Computed values

DFT-HSE06 run on α-quartz silicon dioxide (P3221, No. 154), niobium at the silicon position (NbSi), charge -1, spin 1, about C2 symmetry finished: summed spin population Σρ(Nb) = 1.55 electrons, summed spin population Σρ(O) = 0.42 electrons, summed spin population Σρ(Si) = 0.02 electrons
DFT-HSE06 run on elemental silicon, substitutional niobium impurity (NbSi), charge 0, spin 1/2, about D2d symmetry finished: summed spin population Σρ(Nb) = 0.83 electrons, summed spin population Σρ(Si) = 0.17 electrons